{"formula": "SO3", "sg": "No. 14", "case": "vanadium dopant on a S site, 1-in-8 replacement", "xc": "r2SCAN+rVV10", "energy of substitution [eV]": -2.48}
{"formula": "scandium palladium silicide ScPdSi", "sg": "No. 157", "xc": "r2SCAN+SOC", "density of states N(E) averaged over approximately EF ± 0.4 eV [states/eV per atom]": 0.494}
{"formula": "intermetallic Ti5Ru3", "sg": "No. 123", "case": "(1 1 0) surface plane, 4.3 Å thick layer", "xc": "SOGGA", "remark": "doubtful: it includes the strain energy of another functional's geometry", "surface formation energy [J/m2]": 2.52}
{"formula": "ordered CoAs0.25Sb0.75", "sg": "No. 25", "case": "neutral Sb vacancy (V_{Sb}) (site 3 of 3), supercell size: 32 atoms", "xc": "r²SCAN", "density of states N(E) averaged over approximately EF ± 0.4 eV [states/eV per atom]": 0.715}
{"formula": "AlIn3N3As", "sg": "No. 6", "xc": "DFT-LDA", "density of states N(E) averaged over approximately EF ± 0.4 eV [states/eV per atom]": 0.094}
{"formula": "Cs2Al2P2S", "sg": "No. 12", "case": "(0 1 0) surface plane, 9.9 Å thick layer", "xc": "WC", "remark": "doubtful: it includes the strain energy of another functional's geometry", "surface formation energy [J/m2]": 0.45}
{"formula": "Ge2BiSb3Te8", "sg": "No. 8", "xc": "rev-vdW-DF2", "alloy formation enthalpy from the R3m parent compounds GeSb2Te4 and GeBi2Te4 [meV/atom]": 1.219}
{"formula": "Sr2PtNSb", "sg": "No. 123", "case": "Ca dopant on a Sr site (Ca_{Sr}), 1-in-12 replacement", "xc": "HSE", "density of states N(E) averaged over approximately EF ± 0.4 eV [states/eV per atom]": 0.160}